Simulation summary

Compound	Space group	System	Theory	Remark	Smallest-magnitude principal value of the ⁷³Ge hyperfine tensor [MHz]	Germanium-73 hyperfine tensor eigenvalue with the middle absolute value [MHz]	Germanium-73 hyperfine interaction along the principal axis of strongest coupling [MHz]
rutile GeO2	P42/mnm	N on O's site next to N on O's site, charge 0, spin 1, about C2h symmetry, nucleus: Ge with 5 O at 1.88 to 1.89 Å and 1 N at 1.94 Å, 1.94 Å from the atom with the most spin, mean of 2 alike	DFT-HSE06	the isotropic part lacks core polarization	7.22	7.32	7.94
aluminum nitride	-	Ge-vacancy pair (Ge_Al–V_Al), charge 0, spin 1, about C1 symmetry, nucleus: Ge with 4 N at 1.79 to 1.90 Å, part of the defect, 3.75 Å from the atom with the most spin	DFT-HSE06	the isotropic part lacks core polarization	0.28	0.32	0.38
germanium	-	substitutional Hg, at the measured lattice, charge 0, spin 1, about C3v symmetry, nucleus: Ge with 4 Ge at 2.44 to 2.45 Å, 6.24 Å from the atom with the most spin, mean of 3 alike	DFT-HSE06	the ground state is unsure; probably depends on the cell's size; sensitive to the k-mesh; the isotropic part lacks core polarization	-0.64	-0.72	-2.81